DFT results

Q: What does r²SCAN+rVV10 give for K2TlInCl6 in R3?
A: The n(K 3p) per atom summed over filled states is 6.0, the occupied K 3p band centre relative to the VBM is -11.96 eV, the n(Tl 6s) per atom summed over filled states is 1.9, the occupied Tl 6s band centre relative to the VBM is -2.81 eV, the n(Tl 6p) per atom summed over filled states is 0.8 and the n(In 5s) per atom summed over filled states is 0.8.

Q: What does r2SCAN meta-GGA give for TiW4Si10 in I4/mmm?
A: The volume-normalized absorption cross section of a small nanosphere in water (400–700 nm) is 5.8 μm²/μm³ and the volume-normalized absorption cross section of a small nanosphere in water (700–1350 nm) is 4.0 μm²/μm³.

Task: estimate the r²SCAN + SOC result for monoclinic NH₄(H₃PO₄)(H₂PO₄) in P2₁/c.
Answer: VB spin splitting 0.00 meV, VB spin-splitting coefficient α 0.00 eV Å, conduction-band spin splitting 0.00 meV and spin-splitting parameter α of the conduction band 0.00 eV Å

Q: What does r²SCAN+rVV10 give for monoclinic CH₅O₃P in P2₁/c?
A: The m*_h,b is 8.4 m_e and the effective hole mass along a direction tilted 3° from the c axis is 18 m_e.

Q: What does r²SCAN+rVV10 give for monoclinic BiGeTe₃ in C2/m?
A: The elastic shear modulus is 20.0 GPa, the Young's modulus is 49.3 GPa, the negative ratio of transverse to axial strain is 0.23, the crystal density is 6.87 g/cc, the bulk modulus B is 30.6 GPa and the elastic anisotropy index Aᵁ is 2.0.

Q: What does HSE06 hybrid DFT give for orthorhombic RbCrF₅ in Pmc2₁?
A: The calculated band gap is 3.4 eV.

Q: What does r2SCAN meta-GGA give for orthorhombic BaRh₂Sn in Pmmn?
A: The V_zz(Sn) is 9.79 ×10²¹ V/m² and the electric field gradient asymmetry η at the tin nucleus is 0.54.

Q: What does r2SCAN meta-GGA give for CaNF in C2/m?
A: The N quadrupolar coupling magnitude is 0.808 MHz, the max. NQR freq. (N) is 0.714 MHz, the V_zz(F) is -1.33 ×10²¹ V/m² and the electric field gradient asymmetry η at the fluorine nucleus is 0.18.